r2SCAN meta-GGA run on Mn4Co8Si3B (space group Pm-3m) finished: net magnetization = 1.19 μB/atom
r²SCAN+DMFT at 600 K with a fixed double counting, paramagnetic run on Sc3Ti12MnC16 (space group Im-3m), double counting: fixed, bands: r2scan, kelvin: 600 finished: paramagnetic DMFT band gap = 0.0 eV, largest persistent on-site moment along one axis in the paramagnetic DMFT solution = 1.88 μB, largest DMFT instantaneous on-site magnetic moment (z component) = 2.52 μB
r²SCAN+rVV10 run on V3PdSb3 (space group P21/c) (remark: the magnetic order is undecided) finished: maximum local moment m_max = 2.06 μB, magnetization = 0.00 T, magnitude of the spin polarisation of the Fermi-level density of states = 0.00 %
r2SCAN meta-GGA run on Y5N4 (space group P-3m1) finished: mean atomic volume = 16.8 A^3/atom
r²SCAN+rVV10 run on CuSeS3 (space group C2) finished: D_calc = 3.42 g/cc, E_hull (compound itself excluded from the hull) = 157 meV per atom, cohesive energy = 3.18 eV atom⁻¹
PBEsol+DMFT at 600 K run on NiScGa2S5 (space group P3m1), double counting: following, bands: pbesol, kelvin: 600 finished: magnetic-ion PDOS normalized to the total DOS at the poorer DMFT gap edge (0 when the gap is absent or determined by a wide band) = 0.00 %
r2SCAN meta-GGA run on Eu2Y2Se5 (space group Pbam) finished: formation energy = -2.25 eV atom⁻¹
r²SCAN+U run on GaAlTiO5 (space group P2/c), NM calculation finished: mean atomic volume = 10.7 A^3/atom
r²SCAN+rVV10 run on Cu3AsTe4 (space group I-42m), (112) surface finished: E_surf = 0.45 J/m^2
r2SCAN meta-GGA run on SrW5Ge3 (space group Pmma) finished: formation energy = -0.09 eV atom⁻¹
r2SCAN meta-GGA run on Ti5NiN (space group P21/m) finished: mean atomic volume = 14.1 A^3/atom
r²SCAN+rVV10 run on Co2NbMoS6 (space group P1) (remark: the magnetic order is undecided) finished: maximum local moment m_max = 1.98 μB, magnetization = 0.00 T, magnitude of the spin polarisation of the Fermi-level density of states = 0.00 %
HSE06 hybrid DFT run on RbNaCoMnSe3 (space group C2/m) finished: formation energy = -1.07 eV atom⁻¹
r²SCAN+U run on RbAgFeF6 (space group Imm2) finished: D_calc = 4.15 g/cc, E_hull (compound itself excluded from the hull) = 27 meV per atom
r²SCAN+rVV10 run on Cd4AlPTe4 (space group Cm) finished: net magnetization = 0.00 μB/atom
r2SCAN meta-GGA run on L21 Mn2TiSi(110) slab finished: work function φ = 4.53 eV
r²SCAN+rVV10 run on NdPd3H4 (space group C2) (remark: 4f moments left out) finished: net magnetization = 0.00 μB/atom
r²SCAN+rVV10 run on Pb3S (space group I4/mmm) finished: D_calc = 9.11 g/cc, E_hull (compound itself excluded from the hull) = 213 meV per atom, cohesive energy = 3.22 eV atom⁻¹, total DOS at the Fermi energy = 0.55 per eV per atom
r2SCAN meta-GGA run on VOsSi (space group Pnma) finished: maximum local moment m_max = 1.24 μB, magnetization = 0.00 T, magnitude of the spin polarisation of the Fermi-level density of states = 0.00 %, energy advantage of parallel spin alignment over the best alternative arrangement = -44 meV per magnetic atom
r²SCAN+rVV10 run on Bi2S6O21(001) slab (space group P-1) finished: ionisation energy = 9.29 eV
r²SCAN+U run on SrGdMnGaO6(11-2) slab (space group P21) finished: E_surf = 1.43 J/m^2
r2SCAN meta-GGA run on CaFe2Ge2 (space group C2/m) finished: D_calc = 5.75 g/cc, E_hull (compound itself excluded from the hull) = 48 meV per atom, cohesive energy = 4.14 eV atom⁻¹, total DOS at the Fermi energy = 0.35 per eV per atom
HSE06+D3 run on Cd9Sb4As2 (space group C2/m) finished: D_calc = 7.11 g/cc
r²SCAN+rVV10 run on CrTi3Se6S2 (space group Cm) finished: shear elastic modulus = 23 GPa, E-modulus = 57 GPa
r2SCAN meta-GGA run on Fe5Sn (space group P-3m1) finished: shear elastic modulus = 55 GPa, E-modulus = 147 GPa
r2SCAN meta-GGA run on Sr5O3 (space group P4/nmm) finished: D_calc = 3.63 g/cc, E_hull (compound itself excluded from the hull) = 26 meV per atom, cohesive energy = 4.39 eV atom⁻¹, total DOS at the Fermi energy = 0.21 per eV per atom
PET-OMATPES, in a cluster expansion on structures that the potential relaxed and DFT didn't run on Mn2VF6 (space group P-31m), pair: Mn V finished: ordering energy from an MLIP-based cluster expansion = -5 meV per atom
r²SCAN+DMFT at 600 K with J = 0.1 eV and a fixed double counting run on KTlHfTiTe4 (space group P2/m), j: 0.1, double counting: fixed, bands: r2scan, kelvin: 600 finished: magnetic-ion PDOS normalized to the total DOS at the poorer DMFT gap edge (0 when the gap is absent or determined by a wide band) = 0.00 %
r2SCAN meta-GGA run on SrInAlO4 (space group P212121) finished: formation energy = -2.71 eV atom⁻¹
r2SCAN meta-GGA run on TiVPd2Si2 (space group Pmn21) finished: formation energy = -0.71 eV atom⁻¹
r2SCAN meta-GGA run on CsLi4MgH7 (space group P63mc) finished: computed VBM–CBM gap = 4.00 eV
HSEsol run on HgSiS2F6 (space group P-1) finished: computed VBM–CBM gap = 1.86 eV